At the SCAN+rVV10 level, MgRhZn (I4mm) shows a ΔEf of -0.5 eV atom⁻¹.
At the GGA-PBEsol level, CoCuAl2 (Imm2) (remark: without LO-TO splitting) shows a highest-frequency Γ mode without LO–TO splitting of 401 cm^-1.
According to r²SCAN, Ti5In (P-62m) ((0001)-plane biaxial strain: -0.5%) has an ε⊥ (normal to the (0001) plane) of 0.316 %.
According to SCAN, MgYPt2 (Fm-3m) has a ΔEf of -1.2 eV atom⁻¹.
At the MACE-MPA-0 (machine-learned potential) level, Ru2W3C2N3 (P-6m2) shows an average volume per atom of 10 Å³/atom.
According to r²SCAN, Ga5P2As2Sb (R3m) (keeping the In5P2As2Sb lattice) has a mean NN distance of 2.595 Å and an average of the 4 shortest interatomic distances from the Ga site of 2.651 Å.
At the GGA-PBEsol level, Zr2TiC3 (I4/mmm) shows a density of states within about 0.2 eV of the Fermi energy of 0.135 states/eV per atom, a Drude plasma energy ħω_p averaged over directions of 2.812 eV, an intraband plasma frequency ωp (E ∥ ab) of 2.729 eV, a direction-averaged ρλ of 34.40 10⁻¹⁶ Ω m², a basal-plane ρλ of 36.52 10⁻¹⁶ Ω m² and a ρ0λ along c of 30.81 10⁻¹⁶ Ω m².
At the r²SCAN level, In2AlBAs4 (Amm2) shows an average volume per atom of 23 Å³/atom.
According to GGA-PBEsol, In3Al3Sb5As (P3m1) has an average volume per atom of 31 Å³/atom.
At the GGA-PBEsol level, FePdCu2 (P4mm) (+2% strain along [100], no Poisson relaxation) shows a calculated band gap of 0.0 eV.
At the DFT-LDA level, YAgSeS (P3m1) shows an average volume per atom of 23 Å³/atom.
According to r²SCAN, MgGeAsP (I212121) has an average volume per atom of 23 Å³/atom.
According to HSE12s, NbZr3N4 (Pmmm) has a calculated band gap of 0.0 eV.
At the HISS level, Nb2Ti3Ir (R-3m) (on the lattice of Zr2Ti3Ir) shows a calculated band gap of 0.0 eV.
According to GGA-PBEsol, Al4N3P (P3m1) (under an applied pressure of 6 GPa) (remark: without LO-TO splitting) has a highest-frequency Γ mode without LO–TO splitting of 772 cm^-1.
According to PBEsol+DMFT, NiAu2AgIn (P3m1) has a long-time d-shell moment in the paramagnet (maximum over sites) of 0.141 Bohr magnetons, a largest instantaneous d-electron local moment of 0.970 Bohr magnetons and a QP mass enhancement of 1.348.